Computed values

Crystal & Symmetry & Theory & Result \\
\hline
orthorhombic Rb$_4$SrZnO$_4$ (rubidium strontium zinc oxide) & I222 & r²SCAN & volume 21 Å³ per atom \\
monoclinic CsYZr$_2$O$_6$ (cesium yttrium zirconium oxide) & Cm & r²SCAN & magnetic moment 0.0 μB per atom \\